Simulation summary

Formula, Symmetry, Case, Functional, Result
NiAuCu₂Zn₄, R3̄m, "neutral missing Au atom, 32-atom cell", DFT-HSE06, density of states within about 0.4 eV of the Fermi level 0.227 states/eV per atom
Mg₂Ir₃Zn₃, Amm2, "Co on the Ir site (site 2 of 2), 1 in 9", vdW-DF2, density of states within about 0.4 eV of the Fermi level 0.550 states/eV per atom; spin polarisation near the Fermi level -17.47 %; net spin moment of the cell 1.114 μB; largest spin moment on one atom 1.123 μB
CsCl-type PdAl, -, "Ti on the Al site, 1 in 16", DFT-PBEsol, density of states within about 0.4 eV of the Fermi level 0.422 states/eV per atom
Hf₂Ge, P6̄2m, "neutral missing Hf atom (11-fold site), 27-atom cell", DFT-PBEsol, density of states within about 0.4 eV of the Fermi level 0.683 states/eV per atom